DD-PBE0 on HSE06 geometries run on diamond-cubic Ge (Fd-3m), Cd on Ge's site, at the measured lattice, charge 0, spin 1, about C3v symmetry, nucleus: Ge with 3 Ge at 2.41 to 2.44 Å and 1 Cd at 2.57 Å, with the most spin, mean of 3 alike (remark: probably depends on the cell's size; sensitive to the k-mesh; the isotropic part lacks core polarization) finished: ⁷³Ge isotropic HF parameter a = -7.50 MHz, anisotropic ⁷³Ge hyperfine coupling constant b (A∥ = a + 2b) = -3.76 MHz